Computed values

Crystal & System & Functional & Remark & Log10 of the reaction probability per collision from the gas (300 °C, if the layer doesn't block it) \\
\hline
CH$_{3}$CH$_{2}$I* → CH$_{2}$CH$_{2}$I* + H* on Rh(111) at an hfac precoverage of 1.3 nm⁻² & 1.57 nm² cell, hfac: hexafluoroacetylacetonate & harmonic transition-state theory on optB88-vdW//rev-vdW-DF2 & the same calculation in rev-vdW-DF2 missed its lab check on clean surfaces' barriers; any barrier to entering the layer is left out; further bonds break past the saddle & 0.0 \\
IrH(PF$_{3}$)$_{4}$* → Ir(PF$_{3}$)$_{4}$* + H* on Ir(111) already carrying 3.7 × 10¹⁴ N adatoms/cm² & supercell area of 1.61 nm² & harmonic transition-state theory on optB88-vdW//rev-vdW-DF2 & the same calculation in rev-vdW-DF2 missed its lab check on clean surfaces' barriers; the barrier may be too low, as DFT didn't follow the whole path; any barrier to entering the layer is left out & -2.1 \\
the reaction MoOF4* → MoOF3* + F* on Mo(110) precovered with 7.1 CH3 per nm² & 1.12 nm² cell & harmonic transition-state theory on rev-vdW-DF2 & this method missed its lab check on clean surfaces' barriers; the barrier may be too high, as the path starts above the reactants' lowest state; the layer rearranges into a higher form than its reference, and a lower one may exist; any barrier to entering the layer is left out; may be too fast, as any rise to the separated fragments isn't counted & 0.0 \\
elementary step Ru(C2H5)Cp(CO)2* → Ru(C2H4)Cp(CO)2* + H* on the Ru(10$\bar{1}$5) surface precovered with 8.9 CO species per nm² & supercell area of 1.69 nm² & harmonic transition-state theory on rev-vdW-DF2 & this method missed its lab check on clean surfaces' barriers; any barrier to entering the layer is left out; may be too fast, as any rise to the separated fragments isn't counted & 0.0 \\